Computed values

| formula | space group | system | functional | lattice strain perpendicular to the (0001) planes [%] |
|---|---|---|---|---|
| Cd₂Hg₂SeTe₃ | R3m, #160 | -0.75% (0001) biaxial strain | DFT-r2SCAN | 0.629 |
| YSeH | P-6m2, #187 | +1% (0001) biaxial strain | DFT-PBE | -0.372 |
| Lu₂YSc₃O₉ | P3m1, #156 | +3% (0001) biaxial strain | DFT-r2SCAN | -3.449 |
| Cu₂GaAlO₄ | P-3m1, #164 | -1.2% (0001) biaxial strain | DFT-PBEsol | 0.459 |